Relaxed structures from a DFT study of the reaction SiH2CH3* → SiH2* + CH3* (decomposition of an adsorbed fragment; the group's CH3 moves to a surface Si atom that is two bonds from its site, and its Si atom bonds to a surface Ge atom that is two bonds from its site) at the two atoms of one dimer (Si-SiH2CH3 and Si-H) on otherwise clean Si0.5Ge0.5(001)-2×1, strained to the lattice of Si (−2.0%)

They can include metastable forms and reference structures, such as a clean host or a free molecule. Learned potentials proposed many of the starting structures, and made any amorphous part.

A slab (CGe55H38Si58), relaxed in r2SCAN+rVV10 with the first 64 atoms held:
152
Lattice="15.3748 0 0 0 15.3748 0 0 0 25" pbc="T T F"
H 1.922 0.803 6.033
H 5.766 0.766 6
H 9.609 0.803 6.033
H 13.453 0.766 6
H 1.922 3.04 6.033
H 9.609 3.04 6.033
H 5.766 3.078 6
H 13.453 3.078 6
H 1.922 4.647 6.033
H 5.766 4.647 6.033
H 9.609 4.61 6
H 13.453 4.61 6
H 1.922 6.884 6.033
H 5.766 6.884 6.033
H 9.609 6.921 6
H 13.453 6.921 6
H 1.922 8.453 6
H 5.766 8.453 6
H 9.609 8.453 6
H 13.453 8.491 6.033
H 13.453 10.728 6.033
H 1.922 10.765 6
H 5.766 10.765 6
H 9.609 10.765 6
H 1.922 12.335 6.033
H 5.766 12.335 6.033
H 9.609 12.297 6
H 13.453 12.335 6.033
H 1.922 14.571 6.033
H 5.766 14.571 6.033
H 9.609 14.609 6
H 13.453 14.571 6.033
Si 1.922 1.922 7.018
Ge 5.766 1.922 7.018
Si 9.609 1.922 7.018
Ge 13.453 1.922 7.018
Si 1.922 5.766 7.018
Si 5.766 5.766 7.018
Ge 9.609 5.766 7.018
Ge 13.453 5.766 7.018
Ge 1.922 9.609 7.018
Ge 5.766 9.609 7.018
Ge 9.609 9.609 7.018
Si 13.453 9.609 7.018
Si 1.922 13.453 7.018
Si 5.766 13.453 7.018
Ge 9.609 13.453 7.018
Si 13.453 13.453 7.018
Si 0 1.922 8.424
Ge 3.844 1.922 8.424
Si 7.687 1.922 8.424
Ge 11.531 1.922 8.424
Ge 0 5.766 8.424
Si 3.844 5.766 8.424
Ge 7.687 5.766 8.424
Ge 11.531 5.766 8.424
Ge 0 9.609 8.424
Si 3.844 9.609 8.424
Si 7.687 9.609 8.424
Si 11.531 9.609 8.424
Ge 0 13.453 8.424
Ge 3.844 13.453 8.424
Si 7.687 13.453 8.424
Si 11.531 13.453 8.424
Si 7.677 0.001 9.784
Si 15.331 0.028 9.808
Ge 7.653 3.817 9.833
Si 11.583 3.842 9.831
Ge 15.321 3.816 9.849
Si 3.883 3.869 9.783
Ge 3.85 7.688 9.827
Ge 11.555 7.718 9.834
Si 15.363 7.686 9.817
Ge 3.87 11.502 9.831
Si 7.692 11.528 9.779
Si 11.542 11.532 9.784
Si 15.355 11.534 9.823
Ge 7.671 7.71 9.852
Ge 11.566 15.346 9.853
Ge 3.844 15.372 9.876
Si 1.857 0.027 11.147
Ge 1.971 3.815 11.145
Si 1.883 7.715 11.139
Si 1.9 11.51 11.12
Si 9.613 11.524 11.106
Si 9.577 15.358 11.135
Ge 9.639 3.795 11.167
Si 9.625 7.715 11.168
Si 13.485 0.011 11.293
Si 13.422 3.825 11.309
Ge 5.724 3.851 11.313
Ge 13.492 7.716 11.302
Ge 5.819 11.509 11.293
Ge 13.444 11.556 11.283
Ge 5.807 15.364 11.318
Ge 5.753 7.695 11.365
Si 1.921 1.895 12.522
Si 9.593 1.855 12.522
Ge 1.92 5.79 12.537
Ge 9.596 5.778 12.526
Si 1.903 9.625 12.466
Si 9.565 9.627 12.472
Ge 1.903 13.446 12.496
Si 9.584 13.441 12.451
Si 13.434 1.922 12.686
Si 13.497 9.636 12.731
Si 13.487 13.494 12.715
Ge 5.716 1.918 12.798
Ge 5.78 5.756 12.839
Ge 13.498 5.751 12.765
Ge 5.775 9.624 12.846
Ge 5.783 13.427 12.803
Ge 11.457 1.832 14.045
Ge 0.038 1.87 14.034
Si 0.102 9.547 14.002
Ge 11.457 9.56 13.985
Si 3.675 9.696 14.029
Si 7.835 13.329 14.046
Ge 11.455 13.641 13.998
Si 3.688 1.994 14.077
Ge 7.767 2.01 14.128
Ge 11.481 5.825 14.136
Si 0.095 5.921 14.122
Si 7.85 9.692 14.072
Si 3.743 13.267 14.08
Si 0.042 13.58 14.074
Ge 3.767 5.633 14.22
Ge 7.825 5.722 14.172
Si 0.949 3.896 14.843
Si 2.801 7.692 14.82
Si 0.941 11.571 14.78
Si 8.692 15.339 14.829
Si 10.512 3.825 14.873
Ge 10.51 11.596 14.86
Ge 2.861 15.306 14.881
Si 10.741 7.739 15.342
Si 8.348 7.763 15.326
Si 0.57 7.771 15.527
Si 8.231 11.533 15.542
Ge 0.479 0.007 15.689
Ge 10.972 0.015 15.709
Ge 3.205 3.741 15.747
Ge 3.212 11.476 15.66
Ge 8.269 3.833 15.78
H 11.352 7.806 16.7
H 5.897 7.447 17.184
Si 7.355 7.637 17.446
H 7.853 6.387 18.083
H 7.196 10.01 18.151
C 7.629 9.103 18.574
H 8.693 9.283 18.733
H 7.165 8.915 19.544

A slab (CGe55H38Si58), relaxed in r2SCAN+rVV10 with the first 64 atoms held:
152
Lattice="15.3748 0 0 0 15.3748 0 0 0 25" pbc="T T F"
H 1.922 0.803 6.033
H 5.766 0.766 6
H 9.609 0.803 6.033
H 13.453 0.766 6
H 1.922 3.04 6.033
H 9.609 3.04 6.033
H 5.766 3.078 6
H 13.453 3.078 6
H 1.922 4.647 6.033
H 5.766 4.647 6.033
H 9.609 4.61 6
H 13.453 4.61 6
H 1.922 6.884 6.033
H 5.766 6.884 6.033
H 9.609 6.921 6
H 13.453 6.921 6
H 1.922 8.453 6
H 5.766 8.453 6
H 9.609 8.453 6
H 13.453 8.491 6.033
H 13.453 10.728 6.033
H 1.922 10.765 6
H 5.766 10.765 6
H 9.609 10.765 6
H 1.922 12.335 6.033
H 5.766 12.335 6.033
H 9.609 12.297 6
H 13.453 12.335 6.033
H 1.922 14.571 6.033
H 5.766 14.571 6.033
H 9.609 14.609 6
H 13.453 14.571 6.033
Si 1.922 1.922 7.018
Ge 5.766 1.922 7.018
Si 9.609 1.922 7.018
Ge 13.453 1.922 7.018
Si 1.922 5.766 7.018
Si 5.766 5.766 7.018
Ge 9.609 5.766 7.018
Ge 13.453 5.766 7.018
Ge 1.922 9.609 7.018
Ge 5.766 9.609 7.018
Ge 9.609 9.609 7.018
Si 13.453 9.609 7.018
Si 1.922 13.453 7.018
Si 5.766 13.453 7.018
Ge 9.609 13.453 7.018
Si 13.453 13.453 7.018
Si 0 1.922 8.424
Ge 3.844 1.922 8.424
Si 7.687 1.922 8.424
Ge 11.531 1.922 8.424
Ge 0 5.766 8.424
Si 3.844 5.766 8.424
Ge 7.687 5.766 8.424
Ge 11.531 5.766 8.424
Ge 0 9.609 8.424
Si 3.844 9.609 8.424
Si 7.687 9.609 8.424
Si 11.531 9.609 8.424
Ge 0 13.453 8.424
Ge 3.844 13.453 8.424
Si 7.687 13.453 8.424
Si 11.531 13.453 8.424
Si 7.684 0.001 9.783
Si 15.332 0.029 9.812
Ge 7.653 3.816 9.844
Si 11.584 3.842 9.826
Ge 15.302 3.813 9.838
Si 3.863 3.869 9.795
Ge 3.86 7.69 9.806
Ge 7.686 7.716 9.835
Si 15.371 7.687 9.827
Ge 3.852 11.504 9.843
Si 7.681 11.528 9.782
Si 11.543 11.531 9.771
Si 15.35 11.531 9.815
Ge 3.861 0.001 9.863
Ge 11.571 7.717 9.851
Ge 11.562 15.34 9.872
Si 1.878 0.035 11.122
Ge 1.932 3.819 11.147
Si 1.914 7.723 11.127
Si 1.876 11.512 11.135
Si 9.612 11.522 11.086
Ge 9.651 3.803 11.17
Si 9.618 7.72 11.166
Si 9.566 15.346 11.159
Ge 5.817 0 11.308
Ge 5.714 3.844 11.328
Si 13.418 3.824 11.306
Ge 5.768 7.705 11.323
Ge 13.514 7.704 11.341
Ge 5.806 11.533 11.309
Ge 13.442 11.534 11.262
Si 13.492 15.372 11.315
Si 1.927 1.888 12.511
Si 9.597 1.863 12.526
Ge 1.922 5.805 12.52
Ge 9.673 5.789 12.525
Si 1.908 9.617 12.477
Si 9.652 9.64 12.458
Si 9.586 13.407 12.463
Ge 1.903 13.473 12.478
Si 13.438 1.915 12.693
Si 13.484 9.641 12.75
Si 13.49 13.46 12.707
Ge 5.715 1.917 12.819
Ge 13.489 5.724 12.798
Ge 5.761 5.783 12.811
Ge 5.755 9.62 12.822
Ge 5.781 13.454 12.819
Ge 0.048 2.048 14.031
Si 7.852 9.608 13.996
Si 0.1 9.711 14.007
Ge 11.456 9.683 14.026
Si 0.053 13.28 14.041
Ge 11.466 13.312 13.987
Si 3.678 1.77 14.075
Ge 7.786 1.773 14.122
Ge 11.47 2.06 14.067
Si 0.114 5.638 14.121
Ge 7.807 5.86 14.128
Si 3.68 9.502 14.053
Si 7.832 13.548 14.077
Si 3.727 13.618 14.078
Ge 11.462 5.713 14.163
Ge 3.752 5.945 14.184
Si 0.952 7.694 14.801
Ge 2.823 11.566 14.843
Si 8.767 11.572 14.825
Ge 2.825 3.833 14.912
Ge 0.909 15.322 14.9
Ge 10.557 15.358 14.872
Ge 8.769 3.816 14.991
Si 10.903 7.74 15.285
Si 8.511 7.795 15.337
Si 0.525 11.494 15.525
Si 0.529 3.841 15.607
Si 3.149 7.795 15.614
Si 8.273 15.299 15.618
Ge 3.287 -0.001 15.723
Si 11.066 3.845 15.655
Ge 11.04 11.523 15.685
H 11.427 7.819 16.682
H 6.074 7.732 17.305
Si 7.538 7.965 17.456
H 7.423 10.438 17.564
C 7.859 9.657 18.191
H 8.093 6.888 18.321
H 8.929 9.853 18.28
H 7.412 9.738 19.184

A slab (CGe55H38Si58), relaxed in r2SCAN+rVV10 with the first 64 atoms held:
152
Lattice="15.3748 0 0 0 15.3748 0 0 0 27.5" pbc="T T F"
H 1.922 0.803 6.033
H 5.766 0.766 6
H 9.609 0.803 6.033
H 13.453 0.766 6
H 1.922 3.04 6.033
H 9.609 3.04 6.033
H 5.766 3.078 6
H 13.453 3.078 6
H 1.922 4.647 6.033
H 5.766 4.647 6.033
H 9.609 4.61 6
H 13.453 4.61 6
H 1.922 6.884 6.033
H 5.766 6.884 6.033
H 9.609 6.921 6
H 13.453 6.921 6
H 1.922 8.453 6
H 5.766 8.453 6
H 9.609 8.453 6
H 13.453 8.491 6.033
H 13.453 10.728 6.033
H 1.922 10.765 6
H 5.766 10.765 6
H 9.609 10.765 6
H 1.922 12.335 6.033
H 5.766 12.335 6.033
H 9.609 12.297 6
H 13.453 12.335 6.033
H 1.922 14.571 6.033
H 5.766 14.571 6.033
H 9.609 14.609 6
H 13.453 14.571 6.033
Si 1.922 1.922 7.018
Ge 5.766 1.922 7.018
Si 9.609 1.922 7.018
Ge 13.453 1.922 7.018
Si 1.922 5.766 7.018
Si 5.766 5.766 7.018
Ge 9.609 5.766 7.018
Ge 13.453 5.766 7.018
Ge 1.922 9.609 7.018
Ge 5.766 9.609 7.018
Ge 9.609 9.609 7.018
Si 13.453 9.609 7.018
Si 1.922 13.453 7.018
Si 5.766 13.453 7.018
Ge 9.609 13.453 7.018
Si 13.453 13.453 7.018
Si 0 1.922 8.424
Ge 3.844 1.922 8.424
Si 7.687 1.922 8.424
Ge 11.531 1.922 8.424
Ge 0 5.766 8.424
Si 3.844 5.766 8.424
Ge 7.687 5.766 8.424
Ge 11.531 5.766 8.424
Ge 0 9.609 8.424
Si 3.844 9.609 8.424
Si 7.687 9.609 8.424
Si 11.531 9.609 8.424
Ge 0 13.453 8.424
Ge 3.844 13.453 8.424
Si 7.687 13.453 8.424
Si 11.531 13.453 8.424
Si 7.674 0.002 9.783
Si 15.321 0.027 9.811
Ge 7.657 3.817 9.836
Si 11.584 3.841 9.834
Ge 15.323 3.815 9.847
Si 3.888 3.869 9.786
Ge 3.844 7.686 9.824
Ge 11.557 7.719 9.837
Si 15.357 7.688 9.82
Ge 3.865 11.503 9.828
Si 7.7 11.527 9.771
Si 11.556 11.534 9.781
Si 15.351 11.534 9.822
Ge 3.833 -0.001 9.874
Ge 7.674 7.711 9.851
Ge 11.556 15.343 9.859
Si 1.848 0.026 11.15
Ge 1.973 3.814 11.143
Si 1.88 7.714 11.141
Si 1.898 11.509 11.118
Si 9.621 11.525 11.091
Si 9.564 15.351 11.145
Ge 9.641 3.791 11.175
Si 9.624 7.714 11.171
Ge 5.799 0.003 11.308
Si 13.477 0.001 11.302
Si 13.426 3.825 11.309
Ge 5.732 3.852 11.321
Ge 13.49 7.728 11.314
Ge 5.825 11.513 11.273
Ge 13.453 11.556 11.293
Ge 5.75 7.684 11.353
Si 1.923 1.895 12.523
Si 9.598 1.851 12.537
Ge 1.923 5.788 12.537
Ge 9.603 5.778 12.531
Si 1.907 9.626 12.466
Si 9.653 9.637 12.463
Ge 1.897 13.442 12.495
Si 9.642 13.425 12.451
Si 13.437 1.92 12.683
Si 13.461 13.492 12.736
Ge 5.724 1.917 12.809
Ge 5.785 5.759 12.846
Ge 13.503 5.752 12.76
Ge 5.756 9.628 12.811
Si 13.478 9.642 12.756
Ge 5.758 13.431 12.773
Ge 0.038 1.872 14.035
Si 0.103 9.554 13.998
Si 7.849 9.603 13.996
Si 3.677 9.702 14.033
Ge 11.45 9.691 14.045
Si 7.811 13.437 14.018
Ge 11.428 13.483 14.037
Ge 11.471 1.824 14.057
Si 3.691 1.999 14.079
Ge 11.493 5.833 14.134
Si 0.097 5.924 14.121
Si 3.736 13.273 14.079
Si 0.034 13.578 14.072
Ge 7.775 2.014 14.153
Ge 3.768 5.633 14.219
Ge 7.833 5.723 14.181
Si 8.787 0 14.842
Si 0.948 3.898 14.844
Si 2.803 7.693 14.817
Si 8.853 11.536 14.829
Si 0.945 11.576 14.78
Si 10.535 3.827 14.874
Ge 2.857 15.313 14.882
Si 8.418 7.751 15.322
Si 10.812 7.779 15.32
Si 0.576 7.777 15.523
Ge 0.477 0.004 15.687
Ge 3.206 3.744 15.75
Ge 3.22 11.483 15.663
Ge 11.105 11.583 15.657
Ge 11.051 15.331 15.688
Ge 8.291 3.844 15.789
H 11.373 7.802 16.702
H 5.934 7.547 17.184
H 6.837 10.424 17.201
Si 7.339 8.007 17.387
C 7.349 9.797 17.936
H 8.369 10.169 18.053
H 7.964 7.131 18.413
H 6.831 9.914 18.89

A slab (CGe55H38Si58), relaxed in r2SCAN+rVV10 with the first 64 atoms held:
152
Lattice="15.3748 0 0 0 15.3748 0 0 0 27.5" pbc="T T F"
H 1.922 0.803 6.033
H 5.766 0.766 6
H 9.609 0.803 6.033
H 13.453 0.766 6
H 1.922 3.04 6.033
H 9.609 3.04 6.033
H 5.766 3.078 6
H 13.453 3.078 6
H 1.922 4.647 6.033
H 5.766 4.647 6.033
H 9.609 4.61 6
H 13.453 4.61 6
H 1.922 6.884 6.033
H 5.766 6.884 6.033
H 9.609 6.921 6
H 13.453 6.921 6
H 1.922 8.453 6
H 5.766 8.453 6
H 9.609 8.453 6
H 13.453 8.491 6.033
H 13.453 10.728 6.033
H 1.922 10.765 6
H 5.766 10.765 6
H 9.609 10.765 6
H 1.922 12.335 6.033
H 5.766 12.335 6.033
H 9.609 12.297 6
H 13.453 12.335 6.033
H 1.922 14.571 6.033
H 5.766 14.571 6.033
H 9.609 14.609 6
H 13.453 14.571 6.033
Si 1.922 1.922 7.018
Ge 5.766 1.922 7.018
Si 9.609 1.922 7.018
Ge 13.453 1.922 7.018
Si 1.922 5.766 7.018
Si 5.766 5.766 7.018
Ge 9.609 5.766 7.018
Ge 13.453 5.766 7.018
Ge 1.922 9.609 7.018
Ge 5.766 9.609 7.018
Ge 9.609 9.609 7.018
Si 13.453 9.609 7.018
Si 1.922 13.453 7.018
Si 5.766 13.453 7.018
Ge 9.609 13.453 7.018
Si 13.453 13.453 7.018
Si 0 1.922 8.424
Ge 3.844 1.922 8.424
Si 7.687 1.922 8.424
Ge 11.531 1.922 8.424
Ge 0 5.766 8.424
Si 3.844 5.766 8.424
Ge 7.687 5.766 8.424
Ge 11.531 5.766 8.424
Ge 0 9.609 8.424
Si 3.844 9.609 8.424
Si 7.687 9.609 8.424
Si 11.531 9.609 8.424
Ge 0 13.453 8.424
Ge 3.844 13.453 8.424
Si 7.687 13.453 8.424
Si 11.531 13.453 8.424
Si 7.677 0.001 9.784
Si 15.331 0.028 9.808
Ge 7.652 3.817 9.833
Si 11.582 3.841 9.831
Ge 15.321 3.816 9.849
Si 3.882 3.869 9.783
Ge 3.851 7.688 9.827
Ge 11.555 7.718 9.834
Si 15.363 7.686 9.817
Ge 3.87 11.502 9.831
Si 7.692 11.528 9.779
Si 11.542 11.532 9.784
Si 15.355 11.535 9.823
Ge 7.671 7.71 9.852
Ge 11.565 15.346 9.853
Ge 3.844 15.372 9.876
Si 1.856 0.027 11.146
Ge 1.971 3.815 11.146
Si 1.883 7.715 11.139
Si 1.9 11.511 11.121
Si 9.613 11.524 11.106
Si 9.577 15.359 11.134
Ge 9.639 3.795 11.167
Si 9.625 7.714 11.168
Si 13.485 0.011 11.293
Si 13.422 3.825 11.309
Ge 5.724 3.851 11.313
Ge 13.492 7.716 11.302
Ge 5.819 11.509 11.293
Ge 13.444 11.555 11.283
Ge 5.807 15.364 11.318
Ge 5.753 7.694 11.366
Si 1.92 1.894 12.522
Si 9.593 1.855 12.523
Ge 1.919 5.791 12.538
Ge 9.595 5.777 12.526
Si 1.904 9.625 12.466
Si 9.564 9.628 12.472
Ge 1.902 13.447 12.497
Si 9.583 13.442 12.451
Si 13.435 1.922 12.686
Si 13.497 9.636 12.732
Si 13.487 13.494 12.715
Ge 5.715 1.918 12.798
Ge 5.779 5.755 12.839
Ge 13.499 5.751 12.766
Ge 5.775 9.624 12.846
Ge 5.783 13.427 12.802
Ge 11.458 1.833 14.046
Ge 0.038 1.87 14.035
Si 0.103 9.546 14.002
Ge 11.457 9.561 13.986
Si 3.676 9.696 14.028
Si 7.834 13.329 14.046
Ge 11.454 13.641 13.998
Si 3.687 1.993 14.077
Ge 7.767 2.011 14.128
Ge 11.48 5.824 14.135
Si 0.095 5.921 14.123
Si 7.85 9.692 14.073
Si 3.743 13.266 14.08
Si 0.041 13.58 14.074
Ge 3.765 5.63 14.22
Ge 7.824 5.721 14.173
Si 0.947 3.895 14.846
Si 2.801 7.69 14.818
Si 0.94 11.572 14.778
Si 8.692 15.34 14.829
Si 10.512 3.825 14.875
Ge 10.51 11.596 14.863
Ge 2.86 15.305 14.881
Si 10.741 7.739 15.341
Si 8.348 7.762 15.327
Si 0.571 7.771 15.529
Si 8.229 11.534 15.543
Ge 0.478 0.006 15.689
Ge 10.974 0.016 15.71
Ge 3.204 3.74 15.748
Ge 3.21 11.476 15.658
Ge 8.268 3.833 15.781
H 11.352 7.805 16.699
H 5.909 7.483 17.212
Si 7.373 7.647 17.456
H 7.858 6.388 18.086
H 7.264 10.02 18.168
C 7.689 9.105 18.583
H 8.758 9.269 18.726
H 7.237 8.924 19.56

A slab (CGe55H38Si58), relaxed in r2SCAN+rVV10 with the first 64 atoms held:
152
Lattice="15.3748 0 0 0 15.3748 0 0 0 27.5" pbc="T T F"
H 1.922 0.803 6.033
H 5.766 0.766 6
H 9.609 0.803 6.033
H 13.453 0.766 6
H 1.922 3.04 6.033
H 9.609 3.04 6.033
H 5.766 3.078 6
H 13.453 3.078 6
H 1.922 4.647 6.033
H 5.766 4.647 6.033
H 9.609 4.61 6
H 13.453 4.61 6
H 1.922 6.884 6.033
H 5.766 6.884 6.033
H 9.609 6.922 6
H 13.453 6.922 6
H 1.922 8.453 6
H 5.766 8.453 6
H 9.609 8.453 6
H 13.453 8.491 6.033
H 13.453 10.728 6.033
H 1.922 10.765 6
H 5.766 10.765 6
H 9.609 10.765 6
H 1.922 12.335 6.033
H 5.766 12.335 6.033
H 9.609 12.297 6
H 13.453 12.335 6.033
H 1.922 14.571 6.033
H 5.766 14.571 6.033
H 9.609 14.609 6
H 13.453 14.571 6.033
Si 1.922 1.922 7.018
Ge 5.766 1.922 7.018
Si 9.609 1.922 7.018
Ge 13.453 1.922 7.018
Si 1.922 5.766 7.018
Si 5.766 5.766 7.018
Ge 9.609 5.766 7.018
Ge 13.453 5.766 7.018
Ge 1.922 9.609 7.018
Ge 5.766 9.609 7.018
Ge 9.609 9.609 7.018
Si 13.453 9.609 7.018
Si 1.922 13.453 7.018
Si 5.766 13.453 7.018
Ge 9.609 13.453 7.018
Si 13.453 13.453 7.018
Si 0 1.922 8.424
Ge 3.844 1.922 8.424
Si 7.687 1.922 8.424
Ge 11.531 1.922 8.424
Ge 0 5.766 8.424
Si 3.844 5.766 8.424
Ge 7.687 5.766 8.424
Ge 11.531 5.766 8.424
Ge 0 9.609 8.424
Si 3.844 9.609 8.424
Si 7.687 9.609 8.424
Si 11.531 9.609 8.424
Ge 0 13.453 8.424
Ge 3.844 13.453 8.424
Si 7.687 13.453 8.424
Si 11.531 13.453 8.424
Si 7.677 0.001 9.786
Si 15.33 0.028 9.81
Ge 7.653 3.817 9.834
Si 11.581 3.843 9.832
Ge 15.321 3.816 9.848
Si 3.883 3.869 9.784
Ge 3.852 7.688 9.827
Ge 11.555 7.718 9.835
Si 15.362 7.687 9.816
Ge 3.871 11.501 9.832
Si 7.691 11.528 9.779
Si 11.543 11.533 9.783
Si 15.355 11.535 9.823
Ge 7.672 7.711 9.852
Ge 11.564 15.345 9.855
Ge 3.844 15.372 9.878
Si 1.856 0.027 11.148
Ge 1.97 3.814 11.144
Si 1.883 7.716 11.135
Si 1.9 11.511 11.12
Si 9.614 11.527 11.104
Si 9.576 15.358 11.138
Ge 9.638 3.798 11.169
Si 9.625 7.714 11.17
Si 13.484 0.011 11.295
Si 13.422 3.825 11.308
Ge 5.725 3.851 11.315
Ge 13.492 7.717 11.302
Ge 5.82 11.51 11.294
Ge 13.445 11.557 11.282
Ge 5.807 15.363 11.321
Ge 5.754 7.694 11.365
Si 1.921 1.895 12.524
Si 9.591 1.857 12.523
Ge 1.916 5.791 12.532
Ge 9.591 5.779 12.532
Si 1.903 9.624 12.464
Si 9.568 9.631 12.468
Ge 1.902 13.446 12.497
Si 9.581 13.44 12.456
Si 13.434 1.923 12.686
Si 13.5 9.638 12.73
Si 13.485 13.494 12.718
Ge 5.716 1.918 12.801
Ge 5.781 5.756 12.841
Ge 13.501 5.75 12.762
Ge 5.778 9.623 12.847
Ge 5.785 13.426 12.806
Ge 11.456 1.832 14.045
Ge 0.037 1.87 14.035
Si 0.105 9.545 14.003
Ge 11.459 9.565 13.983
Si 3.675 9.696 14.023
Ge 11.452 13.636 14.002
Si 3.689 1.996 14.08
Ge 7.769 2.007 14.13
Ge 11.486 5.823 14.133
Si 0.096 5.925 14.122
Si 7.857 9.69 14.069
Si 3.743 13.268 14.081
Si 7.833 13.32 14.056
Si 0.041 13.579 14.075
Ge 3.759 5.635 14.209
Ge 7.821 5.72 14.185
Si 0.947 3.897 14.843
Si 2.793 7.695 14.815
Si 0.942 11.571 14.778
Si 8.692 15.333 14.832
Si 10.514 3.826 14.874
Ge 10.501 11.593 14.869
Ge 2.861 15.307 14.883
Si 10.754 7.738 15.335
Si 8.366 7.762 15.324
Si 0.565 7.772 15.538
Si 8.22 11.522 15.558
Ge 0.479 0.006 15.69
Ge 10.972 0.015 15.71
Ge 3.204 3.747 15.745
Ge 3.212 11.474 15.656
Ge 8.271 3.829 15.785
H 11.36 7.806 16.695
H 5.157 7.279 16.85
H 5.39 9.038 16.857
C 5.622 8.11 17.387
Si 7.478 7.853 17.489
H 7.789 6.574 18.182
H 8.122 8.958 18.248
H 5.178 8.166 18.382

A slab (CGe55H38Si58), relaxed in r2SCAN+rVV10 with the first 64 atoms held:
152
Lattice="15.3748 0 0 0 15.3748 0 0 0 27.5" pbc="T T F"
H 1.922 0.803 6.033
H 5.766 0.766 6
H 9.609 0.803 6.033
H 13.453 0.766 6
H 1.922 3.04 6.033
H 9.609 3.04 6.033
H 5.766 3.078 6
H 13.453 3.078 6
H 1.922 4.647 6.033
H 5.766 4.647 6.033
H 9.609 4.61 6
H 13.453 4.61 6
H 1.922 6.884 6.033
H 5.766 6.884 6.033
H 9.609 6.922 6
H 13.453 6.922 6
H 1.922 8.453 6
H 5.766 8.453 6
H 9.609 8.453 6
H 13.453 8.491 6.033
H 13.453 10.728 6.033
H 1.922 10.765 6
H 5.766 10.765 6
H 9.609 10.765 6
H 1.922 12.335 6.033
H 5.766 12.335 6.033
H 9.609 12.297 6
H 13.453 12.335 6.033
H 1.922 14.571 6.033
H 5.766 14.571 6.033
H 9.609 14.609 6
H 13.453 14.571 6.033
Si 1.922 1.922 7.018
Ge 5.766 1.922 7.018
Si 9.609 1.922 7.018
Ge 13.453 1.922 7.018
Si 1.922 5.766 7.018
Si 5.766 5.766 7.018
Ge 9.609 5.766 7.018
Ge 13.453 5.766 7.018
Ge 1.922 9.609 7.018
Ge 5.766 9.609 7.018
Ge 9.609 9.609 7.018
Si 13.453 9.609 7.018
Si 1.922 13.453 7.018
Si 5.766 13.453 7.018
Ge 9.609 13.453 7.018
Si 13.453 13.453 7.018
Si 0 1.922 8.424
Ge 3.844 1.922 8.424
Si 7.687 1.922 8.424
Ge 11.531 1.922 8.424
Ge 0 5.766 8.424
Si 3.844 5.766 8.424
Ge 7.687 5.766 8.424
Ge 11.531 5.766 8.424
Ge 0 9.609 8.424
Si 3.844 9.609 8.424
Si 7.687 9.609 8.424
Si 11.531 9.609 8.424
Ge 0 13.453 8.424
Ge 3.844 13.453 8.424
Si 7.687 13.453 8.424
Si 11.531 13.453 8.424
Si 7.677 0.001 9.785
Si 15.331 0.028 9.809
Ge 7.653 3.818 9.834
Si 11.582 3.843 9.832
Ge 15.322 3.816 9.849
Si 3.883 3.869 9.784
Ge 3.851 7.687 9.828
Ge 11.555 7.718 9.835
Si 15.363 7.687 9.817
Ge 3.87 11.501 9.832
Si 7.691 11.528 9.78
Si 11.542 11.533 9.783
Si 15.356 11.535 9.824
Ge 7.671 7.71 9.853
Ge 11.566 15.345 9.853
Ge 3.844 15.372 9.877
Si 1.857 0.027 11.147
Ge 1.972 3.816 11.146
Si 1.883 7.716 11.138
Si 1.901 11.509 11.121
Si 9.613 11.527 11.105
Si 9.577 15.359 11.134
Ge 9.639 3.801 11.169
Si 9.625 7.715 11.169
Si 13.485 0.011 11.293
Si 13.422 3.825 11.308
Ge 5.725 3.852 11.316
Ge 13.492 7.717 11.301
Ge 5.819 11.508 11.295
Ge 13.444 11.556 11.282
Ge 5.807 15.361 11.319
Ge 5.753 7.694 11.368
Si 1.922 1.895 12.522
Si 9.595 1.858 12.518
Ge 1.919 5.792 12.538
Ge 9.591 5.782 12.533
Si 1.904 9.624 12.468
Si 9.567 9.63 12.469
Ge 1.902 13.446 12.497
Si 9.582 13.444 12.453
Si 13.436 1.922 12.684
Si 13.498 9.637 12.73
Si 13.486 13.494 12.716
Ge 5.714 1.916 12.797
Ge 5.778 5.756 12.844
Ge 13.499 5.751 12.763
Ge 5.775 9.623 12.85
Ge 5.783 13.425 12.805
Ge 11.459 1.829 14.042
Ge 0.038 1.871 14.033
Si 0.101 9.545 14.002
Ge 11.458 9.565 13.984
Si 3.674 9.695 14.033
Ge 11.453 13.639 14
Si 3.688 1.994 14.078
Ge 7.77 1.995 14.118
Ge 11.484 5.826 14.135
Si 0.094 5.924 14.122
Si 7.855 9.685 14.069
Si 3.742 13.265 14.082
Si 7.833 13.317 14.052
Si 0.041 13.58 14.074
Ge 3.762 5.635 14.223
Ge 7.821 5.717 14.186
Si 0.946 3.897 14.844
Si 2.791 7.693 14.824
Si 0.938 11.571 14.779
Si 8.694 15.326 14.831
Si 10.521 3.824 14.871
Ge 10.502 11.596 14.864
Ge 2.86 15.305 14.881
Si 10.75 7.742 15.34
Si 8.357 7.76 15.332
Si 0.558 7.772 15.536
Si 8.224 11.521 15.551
Ge 0.478 0.007 15.689
Ge 10.975 0.015 15.71
Ge 3.201 3.741 15.747
Ge 3.208 11.476 15.662
Ge 8.276 3.813 15.768
H 11.361 7.809 16.699
H 5.93 7.837 17.264
Si 7.407 7.891 17.473
H 7.727 9.222 18.056
H 7.686 5.545 18.241
C 7.96 6.527 18.628
H 9.044 6.547 18.761
H 7.495 6.654 19.607
